First-principles data

Crystal  Case  Theory  Remark  ΔBE(Ni 2p3/2) vs. the substrate peak [eV]
clean NiSi(010) (Pnma setting, b the shortest axis)  surface Ni atom (bonded to 4 Si, and to Ge of the adsorbate; 0.1 Å above the adsorbate-free surface's top heavy atom) beside reacted GeCl4 (split into Cl3Ge (on Ni and Si) and Cl (on Si)), coverage 0.89 per nm²  PBEsol ΔSCF on r²SCAN+rVV10 geometries  its lab check passed, but had no case like this; the thin slab distorts; the surface is metastable, as it has a lower form; other products may be lower  -0.34